{"compound": "I on IrSi(011) (b < a < c), Si-terminated and precovered with 7.6 Si adatoms/nm²", "system": "lateral cell area: 1.57 nm²", "method": "rev-vdW-DF2", "remark": "the surface itself rearranges", "minimum adsorbate–surface I–Si distance [Å]": 2.50}